Relaxed structures from a DFT study of a Si dangling bond (backed by one Ge, one O and one Si) near the interface of SiO2 on Si0.5Ge0.5(001) strained to Si

They can include metastable forms and reference structures, such as a clean host or a free molecule. Learned potentials proposed many of the starting structures, and made any amorphous part.

A reaction's end (FGe44H6O69Si89, net moment 1 μB), relaxed in r2SCAN:
209
Lattice="10.8886 0 0 0 10.8886 0 0.5626 0.159 30.5215" pbc="T T T"
O 2.863 8.118 0.136
O 8.332 2.643 0.261
Si 1.695 7.036 0.593
Si 3.941 9.268 0.632
Si 4.441 4.132 0.671
Si 7.279 1.495 0.795
Si 9.377 3.8 0.8
Si 7.587 7.394 0.762
Si 9.269 9.172 0.82
Si 0.947 0.741 1.073
Si 2.836 5.384 1.888
Ge 5.663 8.223 1.939
Si 8.303 5.498 2.026
Ge 0.196 8.188 2.03
Ge 0.09 2.664 2.119
Ge 5.729 2.756 2.08
Si 2.841 10.787 2.069
Si 8.316 10.832 2.179
Ge 4.228 6.768 3.324
Ge 4.215 1.361 3.391
Si 1.546 4.062 3.389
Si 7.008 4.158 3.501
Ge 9.72 6.765 3.466
Si 1.529 9.492 3.514
Si 6.894 9.547 3.506
Ge 9.624 1.329 3.591
Si 2.881 2.746 4.806
Si 2.905 8.133 4.817
Si 8.313 8.179 4.818
Si 8.306 2.777 4.905
Ge 0.189 5.366 4.87
Ge 5.549 5.426 4.858
Ge 0.146 10.816 4.927
Ge 5.542 10.881 4.901
Ge 1.551 1.363 6.248
Ge 6.981 6.81 6.245
Ge 6.961 1.383 6.282
Si 4.189 4.069 6.256
Si 9.672 4.062 6.292
Ge 1.577 6.777 6.256
Si 4.175 9.494 6.261
Si 9.621 9.485 6.282
Si 8.31 5.404 7.646
Ge 0.165 2.726 7.689
Ge 5.581 2.763 7.682
Si 2.873 5.393 7.681
Ge 0.156 8.162 7.652
Ge 5.594 8.197 7.665
Si 2.847 10.841 7.652
Si 8.298 10.854 7.665
Ge 4.18 1.35 9.04
Ge 9.639 1.336 9.088
Si 1.548 4.06 9.085
Si 6.989 4.087 9.077
Ge 4.211 6.794 9.082
Ge 9.655 6.767 9.051
Si 1.515 9.516 9.065
Si 6.96 9.539 9.078
Si 8.308 8.164 10.419
Si 2.889 2.73 10.475
Si 8.309 2.746 10.488
Ge 5.61 5.407 10.493
Ge 11.035 5.375 10.47
Si 2.86 8.197 10.468
Ge 11.03 10.831 10.496
Ge 5.556 10.883 10.465
Si 9.601 9.474 11.838
Ge 1.563 1.344 11.877
Ge 6.916 1.396 11.889
Si 4.226 4.062 11.886
Si 9.665 4.059 11.899
Ge 1.544 6.77 11.86
Ge 7.012 6.807 11.886
Si 4.173 9.563 11.871
Ge 10.962 8.105 13.223
Ge 5.589 8.237 13.213
Si 8.221 10.799 13.187
Ge 11.07 2.72 13.28
Si 2.912 5.404 13.269
Si 8.345 5.407 13.303
Si 2.869 10.877 13.339
Ge 5.566 2.786 13.389
Ge 9.602 1.242 14.515
Ge 4.27 6.842 14.634
Si 1.46 9.431 14.566
Si 1.594 4.068 14.667
Si 6.916 9.534 14.683
Ge 4.177 1.387 14.835
Si 7.023 4.14 14.757
Ge 9.646 6.77 14.774
Si 10.938 10.714 15.866
Si 8.376 2.651 15.981
Si 2.803 8.157 15.975
Ge 11.131 5.377 16.106
Ge 5.817 5.703 16.129
Si 8.271 8.232 16.087
Si 3.027 2.985 16.228
Ge 5.62 10.879 16.189
O 1.091 0.886 16.559
Si 10.085 3.598 17.258
Si 7.319 1.155 17.432
Si 4.237 4.591 17.368
Si 1.836 6.569 17.403
Si 3.973 9.596 17.361
Si 9.446 9.747 17.378
Si 0.811 1.99 17.713
O 2.305 2.64 17.721
Ge 6.945 7.181 17.773
O 3.072 5.622 17.921
O 8.416 10.918 17.926
H 3.059 10.547 18.053
O 5.02 3.958 18.649
H 9.666 3.979 18.619
O 6.817 1.996 18.739
O 1.123 7.2 18.724
O 10.006 8.953 18.703
Si 5.335 8.547 18.885
O 11.217 1.173 19.025
Si 6.337 3.397 19.391
O 7.558 4.473 19.412
Si 10.646 7.656 19.448
O 9.605 6.401 19.459
Si 8.019 6.027 19.64
O 5.931 9.844 19.723
O 4.753 7.519 20.034
Si 10.937 1.217 20.612
O 5.881 3.109 20.899
O 11.047 8.118 20.944
O 9.348 1.163 20.982
O 0.691 2.589 21.14
O 7.741 6.343 21.222
Si 5.647 10.401 21.223
O 0.721 10.761 21.235
O 4.67 0.793 21.299
O 3.28 2.969 21.493
Si 4.558 7.667 21.64
Si 4.737 2.35 21.743
O 7.056 10.867 21.832
O 1.609 4.955 21.861
Si 10.952 9.429 21.886
Si 1.799 3.338 22.035
O 3.032 7.271 21.993
O 4.931 9.195 22.048
Si 8.606 0.245 22.107
O 9.376 9.711 22.154
O 5.514 6.667 22.465
Si 7.022 6.133 22.664
Si 2.324 6.061 22.799
O 7.013 4.578 23.14
O 5.214 2.556 23.279
O 0.82 9.155 23.277
O 8.721 0.978 23.534
O 1.532 2.823 23.541
O 3.468 5.251 23.611
O 7.71 7.024 23.829
O 1.298 6.652 23.889
Si 6.219 3.531 24.102
H 1.993 3.223 24.285
Si 0.678 8.039 24.433
O 10.027 7.774 24.754
Si 8.088 1.228 24.989
O 7.211 2.586 24.953
Si 3.927 5.136 25.145
O 5.36 4.403 25.164
Si 8.58 7.253 25.174
O 7.179 10.831 25.432
O 1.429 8.545 25.749
O 2.78 4.203 25.816
O 4.038 6.59 25.828
O 9.333 1.467 25.988
O 8.68 5.834 25.959
O 7.967 8.395 26.156
O 5.45 8.828 26.224
H 2.882 10.561 26.256
Si 6.887 9.571 26.42
O 0.793 2.674 26.619
Si 4.551 7.663 26.929
Si 2.179 9.43 26.87
Si 10.172 2.277 27.096
Si 2.033 3.585 27.107
O 9.402 3.672 27.418
Si 8.994 5.247 27.436
O 3.267 8.42 27.568
O 3.123 2.663 27.876
O 5.347 4.127 27.949
O 1.077 10 27.91
O 6.928 10.174 27.932
O 1.553 4.808 28.027
O 5.402 6.817 28.034
O 10.209 6.146 28.061
O 10.332 1.238 28.334
O 5.387 1.44 28.291
O 7.641 5.392 28.312
Si 4.588 2.816 28.523
Si 6.063 5.445 28.599
Si 6.163 0.205 29.021
Si 11.417 5.581 29.007
Si 11.185 10.909 28.991
O 1.391 6.705 29.797
O 10.197 9.943 29.843
O 5.09 10.18 29.819
H 7.835 7.297 29.858
O 1.413 0.698 29.965
O 7.239 0.867 30.019
O 10.617 4.613 30.01
O 4.367 3.122 30.133
O 5.811 5.338 30.206
H 2.914 3.342 30.288
F 2.028 3.696 30.424

A reaction's end (FGe44H6O69Si89, net moment 1 μB), relaxed in r2SCAN:
209
Lattice="10.8886 0 0 0 10.8886 0 0.5626 0.159 30.5215" pbc="T T T"
O 2.845 8.21 0.096
O 8.372 2.667 0.26
Si 1.682 7.123 0.525
Si 4.456 4.081 0.566
H 1.695 4.371 0.574
Si 3.937 9.345 0.59
Si 1.22 1.22 0.74
Si 9.126 9.08 0.748
Si 7.286 1.533 0.77
Si 9.406 3.818 0.839
Si 7.481 7.339 0.767
Si 2.577 5.153 1.541
Ge 5.588 8.22 1.921
Si 2.817 0.016 1.97
Si 8.28 5.499 2.027
Ge 0.136 8.222 1.959
Ge 5.734 2.791 2.066
Si 8.264 10.798 2.116
Ge 0.055 2.656 2.196
Ge 4.182 6.77 3.313
Ge 4.211 1.395 3.359
Si 1.529 4.075 3.41
Ge 9.712 6.788 3.432
Si 1.482 9.572 3.404
Si 7.002 4.162 3.5
Si 6.856 9.536 3.482
Ge 9.581 1.26 3.56
Si 2.855 8.19 4.735
Si 2.885 2.767 4.798
Ge 5.529 5.439 4.841
Si 8.297 8.188 4.791
Si 8.303 2.762 4.871
Ge 0.171 5.398 4.858
Ge 0.135 10.817 4.915
Ge 5.517 10.892 4.867
Ge 1.538 1.382 6.224
Ge 1.558 6.828 6.217
Ge 6.969 6.827 6.229
Si 4.143 9.513 6.222
Ge 6.944 1.39 6.256
Si 4.182 4.086 6.251
Si 9.66 4.064 6.261
Si 9.603 9.49 6.266
Si 2.855 5.429 7.647
Si 8.294 5.404 7.623
Ge 5.565 8.214 7.635
Ge 11.024 8.174 7.644
Si 2.828 10.855 7.632
Si 8.279 10.865 7.645
Ge 0.153 2.742 7.67
Ge 5.572 2.772 7.667
Ge 4.167 1.358 9.024
Ge 9.639 6.768 9.035
Ge 9.625 1.348 9.068
Si 1.537 4.085 9.059
Si 6.977 4.094 9.064
Ge 4.196 6.809 9.064
Si 1.499 9.53 9.051
Si 6.939 9.549 9.056
Si 8.29 8.17 10.399
Si 2.877 2.749 10.453
Si 8.298 2.754 10.476
Ge 5.596 5.419 10.476
Ge 11.023 5.384 10.459
Si 2.846 8.21 10.454
Ge 11.015 10.844 10.482
Ge 5.543 10.892 10.452
Ge 1.532 6.781 11.848
Si 9.588 9.481 11.822
Ge 1.551 1.36 11.86
Ge 6.907 1.403 11.879
Si 4.215 4.073 11.873
Si 9.654 4.066 11.889
Ge 6.999 6.816 11.874
Si 4.161 9.572 11.861
Ge 10.952 8.117 13.214
Ge 5.578 8.246 13.205
Si 8.212 10.806 13.179
Ge 11.06 2.728 13.271
Si 2.902 5.415 13.259
Si 8.334 5.415 13.292
Si 2.857 10.889 13.326
Ge 5.555 2.795 13.378
Ge 9.595 1.247 14.511
Ge 4.262 6.851 14.629
Si 1.451 9.443 14.56
Si 1.585 4.077 14.657
Si 7.014 4.147 14.749
Si 6.909 9.539 14.677
Ge 4.166 1.394 14.827
Ge 9.637 6.777 14.764
Si 10.929 10.719 15.868
Si 8.367 2.658 15.977
Si 2.797 8.168 15.972
Ge 11.123 5.383 16.099
Ge 5.811 5.709 16.124
Si 8.264 8.235 16.084
Si 3.018 2.995 16.22
Ge 5.611 10.885 16.183
O 1.079 0.884 16.573
Si 10.079 3.602 17.254
Si 7.309 1.161 17.43
Si 4.229 4.599 17.36
Si 1.826 6.579 17.399
Si 3.975 9.598 17.367
Si 9.436 9.749 17.379
Si 0.805 1.995 17.722
O 2.298 2.651 17.711
Ge 6.948 7.176 17.775
O 3.065 5.632 17.912
O 8.408 10.925 17.921
H 3.061 10.549 18.061
O 5.011 3.962 18.639
H 9.66 3.993 18.611
O 6.8 1.995 18.738
O 1.114 7.208 18.721
O 9.996 8.957 18.706
Si 5.347 8.549 18.889
O 11.23 1.193 19.049
Si 6.321 3.398 19.39
O 7.55 4.466 19.403
O 9.601 6.407 19.469
Si 10.641 7.663 19.455
Si 8.019 6.015 19.651
O 5.96 9.838 19.728
O 4.769 7.519 20.038
Si 10.947 1.223 20.637
O 5.859 3.121 20.897
O 11.052 8.125 20.95
O 9.356 1.166 20.998
O 0.698 2.592 21.177
O 7.751 6.297 21.24
Si 5.664 10.402 21.225
O 4.676 0.786 21.272
O 0.726 10.763 21.256
O 3.278 2.959 21.55
Si 4.578 7.665 21.645
Si 4.74 2.333 21.753
O 7.063 10.883 21.848
O 1.606 4.965 21.903
Si 10.956 9.428 21.906
O 3.051 7.269 21.996
Si 8.617 0.249 22.126
Si 1.796 3.346 22.082
O 4.951 9.194 22.05
O 9.377 9.709 22.164
O 5.532 6.664 22.47
Si 7.024 6.093 22.681
Si 2.352 6.068 22.823
O 6.992 4.541 23.166
O 5.256 2.482 23.281
O 0.815 9.151 23.302
O 8.758 0.976 23.554
O 1.514 2.842 23.588
O 3.5 5.235 23.604
O 1.379 6.682 23.95
O 7.725 6.963 23.853
Si 6.223 3.474 24.128
H 1.924 3.287 24.338
Si 0.691 8.045 24.473
O 10.044 7.714 24.75
Si 8.14 1.207 25.021
O 7.24 2.554 24.985
Si 3.93 5.124 25.149
O 5.32 4.312 25.178
Si 8.606 7.184 25.19
O 7.259 10.788 25.451
O 2.706 4.298 25.829
O 4.113 6.588 25.796
O 1.366 8.597 25.816
O 9.392 1.431 26.022
O 8.733 5.759 25.969
O 7.99 8.321 26.175
O 5.48 8.845 26.227
Si 6.944 9.532 26.435
H 2.832 10.582 26.385
O 0.835 2.663 26.714
Si 4.597 7.658 26.911
Si 2.169 9.409 26.962
Si 2.112 3.56 27.144
Si 10.22 2.215 27.162
Si 9.045 5.175 27.45
O 9.41 3.589 27.49
O 3.292 8.375 27.556
O 3.298 2.63 27.708
O 5.452 4.142 27.884
O 10.31 6.025 28.036
O 5.472 6.825 28.005
O 7.012 10.118 27.952
O 5.514 1.416 28.14
O 1.134 9.919 28.108
O 1.717 4.702 28.212
O 7.718 5.404 28.342
O 10.389 1.156 28.391
Si 4.722 2.795 28.44
Si 6.124 5.451 28.579
Si 6.231 0.217 28.969
Si 0.62 5.556 29.032
Si 11.028 10.724 29.097
O 1.389 6.811 29.712
O 9.899 9.712 29.685
O 5.127 10.236 29.787
H 7.762 7.265 29.857
O 7.276 0.917 29.976
O 4.624 3.026 30.043
F 2.208 2.34 30.059
O 10.788 4.601 30.109
O 5.827 5.36 30.179
O 0.92 0.257 30.459

A reaction's end (FGe44H6O69Si89, net moment 1 μB), relaxed in r2SCAN:
209
Lattice="10.8886 0 0 0 10.8886 0 0.5626 0.159 30.5215" pbc="T T T"
O 2.866 8.187 0.109
O 8.372 2.684 0.23
Si 1.698 7.119 0.59
Si 3.932 9.338 0.63
Si 4.452 4.242 0.697
Si 7.306 1.548 0.778
Si 7.473 7.383 0.795
Si 9.11 9.11 0.76
Si 1.157 1.165 0.878
Si 9.397 3.818 0.865
Si 2.78 5.425 1.873
Ge 5.715 2.788 2.044
Si 8.266 5.509 2.01
Ge 0.115 8.234 1.958
Ge 5.598 8.266 1.964
Si 2.808 10.876 2.017
Si 8.27 10.821 2.136
Ge 10.893 2.661 2.251
Ge 4.191 6.789 3.325
Ge 4.193 1.406 3.376
Si 1.528 4.081 3.396
Ge 9.687 6.798 3.434
Si 1.461 9.549 3.435
Si 7 4.167 3.484
Si 6.868 9.566 3.503
Ge 9.552 1.261 3.631
Si 2.848 8.184 4.75
Si 2.869 2.781 4.799
Ge 0.151 5.394 4.847
Ge 5.535 5.436 4.841
Si 8.29 8.205 4.792
Si 8.266 2.785 4.891
Ge 0.13 10.806 4.945
Ge 5.516 10.903 4.883
Ge 1.537 1.386 6.233
Ge 1.547 6.816 6.22
Ge 6.968 6.83 6.227
Si 4.134 9.512 6.226
Ge 6.931 1.401 6.28
Si 4.173 4.092 6.252
Si 9.643 4.071 6.268
Si 9.588 9.483 6.284
Si 2.845 5.426 7.648
Si 8.283 5.409 7.623
Ge 5.56 8.216 7.631
Ge 11.015 8.169 7.647
Si 2.821 10.852 7.632
Si 8.266 10.863 7.649
Ge 11.028 2.746 7.667
Ge 5.553 2.782 7.675
Ge 4.155 1.358 9.027
Ge 9.626 6.768 9.039
Si 1.493 9.528 9.049
Ge 9.614 1.349 9.067
Si 1.529 4.082 9.058
Si 6.97 4.098 9.063
Ge 4.187 6.812 9.06
Si 6.931 9.546 9.058
Si 8.28 8.173 10.4
Si 2.864 2.748 10.454
Si 8.289 2.758 10.473
Ge 5.587 5.42 10.473
Ge 11.014 5.383 10.457
Si 2.839 8.213 10.451
Ge 11.006 10.842 10.478
Ge 5.534 10.891 10.451
Ge 1.528 6.779 11.844
Si 9.58 9.481 11.822
Ge 1.542 1.357 11.86
Ge 6.901 1.403 11.876
Si 4.207 4.071 11.87
Si 9.646 4.066 11.888
Ge 6.99 6.815 11.874
Si 4.153 9.572 11.86
Ge 10.947 8.116 13.209
Ge 5.571 8.248 13.204
Si 8.204 10.805 13.178
Ge 11.052 2.729 13.27
Si 2.896 5.413 13.255
Si 8.326 5.415 13.29
Si 2.849 10.888 13.326
Ge 5.548 2.794 13.375
Ge 9.586 1.248 14.509
Ge 4.253 6.851 14.627
Si 1.444 9.441 14.558
Si 1.579 4.078 14.655
Si 7.006 4.147 14.746
Si 6.901 9.54 14.677
Ge 4.159 1.395 14.825
Ge 9.632 6.778 14.759
Si 10.922 10.72 15.862
Si 8.358 2.659 15.975
Si 2.79 8.168 15.972
Ge 11.118 5.388 16.096
Ge 5.805 5.711 16.12
Si 8.262 8.239 16.079
Si 3.014 2.998 16.217
Ge 5.604 10.888 16.184
O 1.075 0.885 16.567
Si 10.07 3.607 17.247
Si 7.303 1.163 17.431
Si 4.223 4.603 17.358
Si 1.821 6.58 17.399
Si 3.969 9.598 17.367
Si 9.43 9.753 17.375
Si 0.797 2.001 17.708
O 2.291 2.652 17.71
Ge 6.946 7.178 17.769
O 3.06 5.634 17.919
O 8.402 10.927 17.925
H 3.058 10.543 18.072
O 5.007 3.967 18.64
H 9.657 3.994 18.609
O 6.798 1.998 18.745
O 1.109 7.207 18.726
O 9.989 8.961 18.706
Si 5.351 8.551 18.883
O 11.219 1.197 19.037
Si 6.32 3.405 19.387
O 7.549 4.472 19.412
O 9.596 6.413 19.485
Si 10.636 7.67 19.452
Si 8.012 6.024 19.652
O 5.959 9.845 19.723
O 4.788 7.523 20.047
Si 10.936 1.238 20.62
O 5.856 3.135 20.899
O 11.045 8.14 20.949
O 9.347 1.185 20.991
O 0.686 2.61 21.158
O 7.74 6.303 21.248
Si 5.657 10.418 21.212
O 4.665 0.801 21.26
O 0.716 10.783 21.252
O 3.269 2.974 21.543
Si 4.584 7.686 21.648
Si 4.73 2.346 21.739
O 7.052 10.904 21.844
O 1.601 4.984 21.885
Si 10.947 9.447 21.895
O 3.054 7.289 21.991
O 4.944 9.219 22.05
Si 8.607 0.269 22.114
Si 1.784 3.363 22.059
O 9.37 9.73 22.165
O 5.534 6.702 22.502
Si 7.022 6.11 22.69
Si 2.344 6.088 22.802
O 6.969 4.56 23.183
O 5.237 2.492 23.276
O 0.81 9.173 23.293
O 8.741 1 23.545
O 1.494 2.866 23.57
O 3.493 5.254 23.59
O 1.369 6.697 23.933
O 7.743 6.959 23.87
Si 6.199 3.481 24.124
H 1.908 3.317 24.311
Si 0.698 8.067 24.459
O 10.054 7.749 24.772
Si 8.127 1.225 25.011
O 7.213 2.564 24.992
Si 3.918 5.146 25.13
O 5.287 4.301 25.19
Si 8.619 7.206 25.204
O 7.252 10.806 25.453
O 2.686 4.331 25.816
O 4.115 6.598 25.795
O 1.4 8.613 25.793
O 9.378 1.46 26.011
O 8.767 5.795 26.008
O 7.986 8.341 26.183
O 5.476 8.858 26.216
Si 6.936 9.548 26.432
H 2.852 10.595 26.401
O 0.831 2.672 26.699
Si 4.598 7.673 26.905
Si 2.177 9.419 26.957
Si 2.095 3.581 27.115
Si 10.211 2.229 27.154
O 9.418 3.608 27.5
Si 9.076 5.199 27.481
O 3.296 8.383 27.559
O 3.307 2.653 27.678
O 5.535 4.158 27.905
O 6.981 10.138 27.949
O 5.486 6.84 27.994
O 10.346 6.018 28.096
O 1.125 9.923 28.087
O 5.513 1.454 28.233
O 1.741 4.675 28.236
O 10.391 1.166 28.371
Si 4.745 2.843 28.352
O 7.752 5.441 28.38
Si 6.165 5.503 28.599
Si 6.237 0.206 29.015
Si 0.654 5.53 29.083
Si 11.028 10.734 29.082
O 9.905 9.74 29.689
O 1.461 6.747 29.765
O 5.114 10.252 29.819
H 7.715 7.324 29.887
O 7.302 0.908 29.986
O 4.412 3.215 29.993
F 2.21 2.412 30.226
H 3.477 2.879 30.204
O 10.876 4.551 30.164
O 5.817 5.389 30.184
O 0.959 0.303 30.404

A reaction's end (FGe44H6O69Si89, net moment 1 μB), relaxed in r2SCAN:
209
Lattice="10.8886 0 0 0 10.8886 0 0.5626 0.159 30.5215" pbc="T T T"
Si 1.624 1.023 0.179
O 2.895 8.179 0.161
O 8.433 2.671 0.286
Si 4.36 4.128 0.623
Si 1.713 7.103 0.591
Si 3.992 9.316 0.661
Si 7.319 1.553 0.762
Si 7.494 7.321 0.793
Si 9.108 9.09 0.756
Si 9.52 3.762 0.87
Si 2.798 5.402 1.883
Si 2.795 0.038 1.987
Ge 5.725 2.803 2.024
Si 8.344 5.478 2.029
Ge 0.136 8.241 1.951
Ge 5.631 8.201 2.013
Si 8.277 10.817 2.13
Ge 0.163 2.622 2.243
Ge 4.197 6.751 3.34
Ge 4.217 1.414 3.352
Si 1.545 4.109 3.432
Ge 9.723 6.811 3.443
Si 1.479 9.579 3.408
Si 7.019 4.153 3.473
Si 6.885 9.561 3.515
Ge 9.631 1.254 3.567
Si 2.869 8.198 4.74
Si 2.905 2.787 4.811
Si 8.318 8.207 4.819
Ge 5.52 0.025 4.875
Si 8.322 2.77 4.862
Ge 0.172 5.423 4.881
Ge 5.566 5.429 4.851
Ge 0.15 10.81 4.948
Ge 1.557 1.395 6.23
Ge 1.574 6.845 6.234
Ge 6.981 6.831 6.233
Si 4.15 9.523 6.224
Ge 6.96 1.401 6.257
Si 4.208 4.092 6.266
Si 9.664 4.077 6.266
Si 9.621 9.493 6.3
Si 8.303 5.418 7.636
Ge 5.577 8.225 7.637
Si 2.841 10.866 7.64
Ge 0.164 2.753 7.673
Ge 5.593 2.781 7.682
Si 2.876 5.442 7.656
Ge 0.154 8.183 7.672
Si 8.29 10.878 7.657
Ge 4.182 1.367 9.031
Ge 9.651 6.775 9.049
Ge 9.636 1.364 9.076
Si 1.55 4.097 9.062
Si 6.99 4.109 9.079
Ge 4.21 6.826 9.074
Si 1.515 9.547 9.068
Si 6.948 9.559 9.062
Si 8.299 8.183 10.407
Si 2.888 2.76 10.457
Si 8.311 2.769 10.488
Ge 5.606 5.435 10.487
Ge 11.037 5.393 10.469
Si 2.86 8.226 10.467
Ge 5.554 10.902 10.462
Ge 11.025 10.862 10.493
Si 9.595 9.496 11.828
Ge 1.562 1.377 11.869
Ge 6.916 1.418 11.886
Si 4.223 4.087 11.879
Si 9.666 4.081 11.901
Ge 1.543 6.795 11.856
Ge 7.009 6.832 11.885
Si 4.173 9.587 11.873
Ge 10.959 8.131 13.218
Ge 5.588 8.262 13.217
Si 8.219 10.82 13.186
Ge 11.071 2.744 13.283
Si 2.912 5.429 13.266
Si 8.344 5.432 13.302
Si 2.866 10.906 13.336
Ge 5.564 2.81 13.384
Ge 9.601 1.264 14.516
Ge 4.269 6.866 14.637
Si 1.457 9.459 14.563
Si 1.594 4.096 14.668
Si 6.916 9.557 14.687
Ge 4.175 1.413 14.835
Si 7.02 4.165 14.757
Ge 9.646 6.796 14.773
Si 10.937 10.738 15.871
Si 8.374 2.675 15.981
Si 2.799 8.182 15.976
Ge 11.13 5.403 16.108
Ge 5.82 5.73 16.134
Si 8.273 8.256 16.091
Si 3.028 3.015 16.228
Ge 5.616 10.903 16.193
O 1.09 0.91 16.564
Si 10.084 3.622 17.258
Si 7.316 1.181 17.437
Si 4.236 4.62 17.37
Si 1.831 6.598 17.411
Si 3.974 9.613 17.367
Si 9.445 9.772 17.383
Si 0.812 2.015 17.718
O 2.306 2.669 17.718
Ge 6.955 7.201 17.784
O 3.072 5.653 17.924
O 8.415 10.945 17.927
H 3.06 10.563 18.063
O 5.021 3.987 18.648
H 9.663 4.009 18.617
O 6.813 2.021 18.744
O 1.119 7.226 18.734
O 10.003 8.978 18.709
Si 5.347 8.572 18.892
O 11.23 1.202 19.036
Si 6.333 3.423 19.398
O 7.56 4.493 19.419
O 9.605 6.433 19.488
Si 10.646 7.689 19.465
Si 8.022 6.044 19.665
O 5.935 9.88 19.718
O 4.788 7.543 20.051
Si 10.935 1.26 20.622
O 5.868 3.141 20.903
O 9.342 1.208 20.974
O 11.052 8.165 20.956
O 0.678 2.642 21.14
Si 5.638 10.449 21.212
O 4.645 0.83 21.269
O 7.743 6.334 21.252
O 0.71 10.809 21.264
O 3.263 3.02 21.483
Si 4.712 2.382 21.735
Si 4.579 7.708 21.655
O 7.041 10.935 21.821
O 1.591 5.012 21.885
Si 10.937 9.472 21.904
Si 1.786 3.391 22.04
O 3.049 7.31 21.991
O 4.934 9.244 22.047
Si 8.595 0.293 22.099
O 9.354 9.751 22.142
O 5.538 6.731 22.504
Si 7.023 6.132 22.696
Si 2.336 6.112 22.811
O 6.965 4.575 23.158
O 5.179 2.556 23.277
O 0.78 9.2 23.308
O 8.723 1.023 23.525
O 1.527 2.861 23.541
O 3.484 5.283 23.596
O 1.353 6.725 23.929
O 7.75 6.967 23.878
Si 6.176 3.523 24.118
H 1.957 3.287 24.29
Si 0.685 8.09 24.476
O 10.047 7.76 24.803
Si 8.08 1.235 24.984
O 7.173 2.575 24.962
Si 3.9 5.159 25.144
O 5.311 4.384 25.184
Si 8.606 7.224 25.226
O 7.201 10.807 25.393
O 2.698 4.265 25.779
O 4.029 6.613 25.824
O 1.404 8.638 25.795
O 9.32 1.483 25.988
O 8.742 5.824 26.046
O 7.959 8.372 26.175
O 5.444 8.854 26.239
Si 6.898 9.573 26.413
H 2.788 10.649 26.463
O 0.767 2.693 26.677
Si 4.545 7.681 26.932
Si 2.134 9.448 26.991
Si 10.153 2.245 27.134
Si 2.047 3.587 27.096
O 9.372 3.622 27.514
Si 8.991 5.203 27.523
O 3.26 8.42 27.593
O 3.177 2.656 27.761
O 5.352 4.125 27.948
O 6.984 10.208 27.904
O 5.41 6.823 28.013
O 1.655 4.783 28.1
O 1.026 9.891 28.094
O 10.214 6.041 28.217
O 10.307 1.155 28.329
O 5.424 1.442 28.292
O 7.628 5.385 28.367
Si 4.588 2.804 28.525
Si 6.036 5.447 28.605
Si 6.243 0.235 29.012
Si 0.622 5.551 29.068
Si 10.938 10.739 29.067
F 3.099 0.624 29.479
O 9.829 9.729 29.692
O 1.451 6.748 29.777
O 7.341 0.964 29.942
H 7.727 7.263 29.89
O 5.315 10.133 29.896
O 4.357 3.125 30.11
O 10.963 4.5 30.156
O 5.732 5.379 30.206
O 0.798 0.378 30.41
H 2.019 2.601 30.36
